rev-vdW-DF2 predicts that chlorine loss from adsorbed SiH2Cl2 (SiH2Cl2* → SiH2Cl* + Cl*) on the Si-terminated C54-TiSi2(111) slab carrying 10.3 preadsorbed CH3/nm² (1.36 nm² cell) (remark: the layer has a lower arrangement that the search missed; the surface itself rearranges; the layer rearranges into a lower form than its reference; may include a further rebuilding of the surface; the barrier may be too low, as DFT didn't follow the whole path) has a Cl-Si distance in the transition state (breaking bond) of 2.75 Å, a magnitude of the transition state's imaginary frequency (rigid slab) of 140 cm-1 and a net Bader charge on the adsorbate in the transition state of -0.69 e.